According to rSCAN, CuAg (space group Pmma, orthorhombic) (keeping the AgAu lattice) has a density of states within about 0.2 eV of the Fermi level of 0.324 states/eV per atom.
At the MS-PBEl level, NiAs-type NbS (space group P63/mmc) (started as NiAs type) shows an energy of formation of -0.86 eV/atom.
According to DFT (PBEsol), Sr₃In₂O₆ (space group I4/mmm, tetragonal) (+1.5% (001) biaxial strain) has a mean electron mass of 0.28 m_e.
At the DFT (r2SCAN) level, ZrPdCuIn (space group F-43m) shows a density of states within about 0.2 eV of the Fermi level of 0.373 states/eV per atom, a mean Fermi velocity of 4.899 10⁵ m/s, a shear modulus (Hill average) of 43.50 GPa, a Young's modulus (Hill average) of 118.3 GPa, an elastic constant C11 of 168.3 GPa and an elastic constant C12 of 127.5 GPa.